{"formula": "Mn3MoC", "sg": "P4/mmm, No. 123", "xc": "DFT (r2SCAN)", "bulk modulus B_0 [GPa]": 157}